Computed values

silicon, complex formed by Cr in an interstitial position and Zn on a lattice site, spin-polarized, total moment 3 μB at charge state +1 and 4 μB at charge state 0; DD-r²SCAN (remark: such values missed their lab check); lattice relaxation energy in charge state +1, starting from the relaxed structure of charge state 0: 0.09 eV; Huang–Rhys factor S for relaxation in charge state +1 from the geometry of charge state 0: 4.1; ħΩ (charge +1, +1/0 configuration coordinate): 21 meV; lattice relaxation energy in charge state 0, starting from the relaxed structure of charge state +1: 0.09 eV; Huang–Rhys factor S for relaxation in charge state 0 from the geometry of charge state +1: 4.0; ħΩ (charge 0, +1/0 configuration coordinate): 22 meV
gaseous W(NtBu), name: (tert-butylimido)tungsten; G0W0@ωB97X-D3(BJ)//ωB97X-D3(BJ) (remark: not checked against measurements); ionisation energy of occupied level 13, counted from the highest, degenerate levels grouped: 23.1 eV; ionisation energy of occupied level 14, counted from the highest, degenerate levels grouped: 27.0 eV
theta-alumina, complex formed by H in an interstitial position and a Si atom occupying an Al lattice site, charge +1, spin 1/2, on the Al site with 4 O at a mean 1.77 Å, about C1 symmetry, nucleus: O with 1 Si at 1.66 Å and 2 Al at 1.91 to 1.96 Å, 2.16 Å from the atom with the most spin; HSE (remark: this charge is never the stable one; the sign means little, as η is near 1); ¹⁷O NQCC: -3.99 MHz; quadrupole asymmetry parameter: 0.94
interstitial H atom close to the interface of amorphous Al₂O₃ with single-layer MoS₂, 0.1 Å from interface 2 on the monolayer MoS₂ side, q = +1: bonded to 1 O, q = -1: bonded to 1 Al; HISS (remark: one site in one model; one charge is only metastable; includes a wider rearrangement of the stack; not converged with the cell's size; the same calculation in HSE06 missed its lab check); (0/-1) charge transition level above the VBM of monolayer MoS₂: 3.36 eV